Computed values

LaMgCu5 [Pnma] by r²SCAN => states at the Fermi level 0.41 per eV per atom
orthorhombic LaPd5Si2 [Immm] by r²SCAN => states at the Fermi level 0.37 per eV per atom
La12Co5Sn [Immm] by r²SCAN => states at the Fermi level 0.67 per eV per atom
tetragonal Zr2Ti5Ni2Al [P4/mbm] by r²SCAN => states at the Fermi level 0.88 per eV per atom
Ta7Fe6 [R-3m] by r²SCAN => states at the Fermi level 0.72 per eV per atom
tetragonal Ta3Ru5B2 [P4/mbm] by r²SCAN => states at the Fermi level 0.12 per eV per atom
orthorhombic SrMnIn4 [Cmcm] by r²SCAN => states at the Fermi level 0.40 per eV per atom
orthorhombic Sr3Rh2Ga2 [Pbcm] by r²SCAN => states at the Fermi level 0.44 per eV per atom